r²SCAN run on Cu (Fm-3m), substitutional-interstitial Ru-O pair (Ru on the Cu site), supercell size: 108 sites (remark: not checked against measurements) finished: binding energy (of the most stable configuration found, positive if they attract) = 0.023 eV